{"compound": "baddeleyite-type HfO2", "system": "Nb–F defect pair (NbHf–FO), charge -1, spin 1/2, on the O site with 3 Hf at a mean 2.08 Å, about C1 symmetry, nucleus: Hf with 7 O at 2.01 to 2.29 Å, 4.01 Å from the atom with the most spin", "method": "PBEsol on HSE06 geometries", "remark": "this charge is never the stable one", "atomic spin population (Voronoi partitioning) [electrons]": 0.004}
{"compound": "4H-SiC", "space_group": "P63mc", "system": "Mo-on-Si substitution (MoSi), 4H polytype, charge +1, spin 1/2, on the quasi-cubic site of Si, about Cs symmetry, nucleus: Mo with 4 C at 1.97 to 2.01 Å, part of the defect and with the most spin", "method": "PBEsol on HSE06 geometries", "remark": "a mean over unlike nuclei or directions", "atomic spin population (Voronoi partitioning) [electrons]": 0.691}